crystal & space group & method & result \\
\hline
ThRhAl & P-62m, hexagonal & r2SCAN meta-GGA & electrons per atom (filled shells, Th 6d) 2.8; band centre from the Fermi level (filled shells, Th 6d) -2.59 eV; electrons per atom (filled shells, Th 5f) 0.6; band centre from the Fermi level (filled shells, Th 5f) -1.89 eV; electrons per atom (filled shells, Rh 4d) 8.3; band centre from the Fermi level (filled shells, Rh 4d) -2.88 eV \\
K3LaCe2Se6 & C2/m, monoclinic & HSE06 hybrid DFT & calculated band gap 3.01 eV \\
C16H12N8PdPtS4 & C2/m, monoclinic & r2SCAN+rVV10 & electrons per atom (filled shells, N 2p) 3.3; band centre from the valence band top (filled shells, N 2p) -5.44 eV; electrons per atom (filled shells, H 1s) 0.6; band centre from the valence band top (filled shells, H 1s) -7.41 eV; electrons per atom (filled shells, S 3p) 4.2; band centre from the valence band top (filled shells, S 3p) -3.28 eV \\
TiFe12 & I4/mmm, tetragonal & r2SCAN meta-GGA & shear modulus 68.6 GPa; Young's modulus 179 GPa; Poisson ratio 0.31; density 7.28 g/cm³; hydrostatic bulk modulus 155 GPa; universal anisotropy index 0.06 \\
MgZrHg2 & P4/mmm & r2SCAN meta-GGA & interband ε2 (3 eV) 21; interband ε2 (5 eV) 3.9 \\
Zr6PdIn & I4/mmm, tetragonal & r2SCAN meta-GGA & nearest neighbours (Zr–In) 3.05 Å; nearest neighbours (Zr–Pd) 3.05 Å; nearest neighbours (Zr–Zr) 3.17 Å \\
CaGeF & R-3m, rhombohedral & r2SCAN meta-GGA & hole mass (in the ab plane) 2.7 m_e; hole mass (along c) 0.49 m_e \\
BiP4O12 & C2/c, monoclinic & r2SCAN shifted to the HSE06 gap & refractive index at long wavelengths 2.08; electronic permittivity 4.32; refractive index at 589 nm 1.53; birefringence at long wavelengths 0.142; birefringence at 589 nm 0.704; onset of direct absorption at 1 per μm 1.28 eV \\
HoPtGe2 & Immm, orthorhombic & r2SCAN meta-GGA & electrons per atom (filled shells, Ho 5d) 2.2; band centre from the Fermi level (filled shells, Ho 5d) -3.17 eV; electrons per atom (filled shells, Pt 5d) 8.9; band centre from the Fermi level (filled shells, Pt 5d) -4.50 eV; electrons per atom (filled shells, Ge 4s) 1.4; band centre from the Fermi level (filled shells, Ge 4s) -9.32 eV \\
BaCu3F9 & Amm2, orthorhombic & r2SCAN meta-GGA & volume 13.7 Å³ per atom \\
ordered Mg0.5Zn0.5Zr & P4mm, tetragonal & r2SCAN meta-GGA & reflectance (450 nm) 55 %; reflectance (550 nm) 56 %; reflectance (633 nm) 58 %; reflectance (650 nm) 58 % \\
Pt3Cu4Au2 & C2/m, monoclinic & r2SCAN meta-GGA & nearest neighbours (Cu–Au) 2.63 Å; nearest neighbours (Cu–Cu) 2.63 Å; nearest neighbours (Pt–Cu) 2.64 Å \\
K2CoSnO4 & I-4, tetragonal & r2SCAN+U & mean electron mass 0.40 electron masses \\
BaPt4Ga2 & P4_2/mnm, tetragonal & r2SCAN meta-GGA & plasma frequency 4.11 eV; rms Fermi velocity 4.95 ×10⁵ m/s; resistivity times mean free path 15.8 ×10⁻¹⁶ Ω m²; lowest plasma frequency 3.05 eV; highest plasma frequency 5.67 eV; resistivity times mean free path along best axis 8.96 ×10⁻¹⁶ Ω m² \\
HgCd5O6 & C2/m, monoclinic & r2SCAN meta-GGA & resistivity times mean free path along worst axis 467 ×10⁻¹⁶ Ω m² \\
Ba5Sb3O & I4/mcm, tetragonal & r2SCAN+rVV10 & electrons per atom (filled shells, O 2p) 5.3; band centre from the valence band top (filled shells, O 2p) -3.09 eV \\
HfRuPdGa & I-4m2, tetragonal & r2SCAN meta-GGA & plasma frequency 4.79 eV; rms Fermi velocity 7.50 ×10⁵ m/s; resistivity times mean free path 16.2 ×10⁻¹⁶ Ω m²; lowest plasma frequency 1.74 eV; highest plasma frequency 7.92 eV; resistivity times mean free path along best axis 6.02 ×10⁻¹⁶ Ω m² \\
BaCu4Al8 & I4/mmm, tetragonal & r2SCAN meta-GGA & permittivity at 633 nm (ε1) -5.2; permittivity at 633 nm (ε2) 36 \\
ScHfGe2 & Amm2, orthorhombic & r2SCAN meta-GGA & resistivity times mean free path along worst axis 37.1 ×10⁻¹⁶ Ω m² \\
C26H34Cl2N6O4 & P-1 & r2SCAN+rVV10 shifted to the HSE06 gap & refractive index at 589 nm (at 25° from a) 1.55; refractive index at 589 nm (at 44° from c) 1.93; refractive index at 589 nm (nearly perpendicular to the ac plane) 2.13 \\
Ba2Au7Ge & P-4m2 & r2SCAN meta-GGA & absorption of a small sphere in water (400 to 700 nm) 22 μm²/μm³; absorption of a small sphere in water (700 to 1350 nm) 5.5 μm²/μm³ \\
ZrAu3Zn6 & P2_1/m, monoclinic & r2SCAN meta-GGA & mean Bader charge (Zr) 1.49 e; mean Bader charge (Au) -0.91 e; mean Bader charge (Zn) 0.21 e \\
C11H12Cl4CuN2 & C2/c & r2SCAN+rVV10 shifted to the HSE06 gap & onset of direct absorption at 1 per μm 3.16 eV; calculated onset above band gap 0.23 eV; onset of direct absorption at 10 per μm 3.19 eV; direct absorption at 589 nm 0.00 per μm; efficiency of an ideal solar cell 0.5 μm thick by direct absorption 1.4 % \\
YAg(SeO4)2 & R-3, rhombohedral & r2SCAN meta-GGA & electrons per atom (filled shells, O 2p) 4.9; band centre from the valence band top (filled shells, O 2p) -2.47 eV \\